optB88-vdW gives a neutral Al vacancy in Al2Se5 [C2/m] (42-atom cell) (remark: doubtful: the moment doesn't fit the electron count, so bands are partly filled on this k-mesh) a net spin magnetic moment per cell of 0.751 μB and a largest atomic spin magnetic moment of 0.074 μB.
r2SCAN+SOC predicts that the (110) facet of HfTi2AlN [Cmcm] (t_film = 6.0 Å) (remark: doubtful: it includes the strain energy of another functional's geometry) has a surface formation energy of 2.42 J/m^2.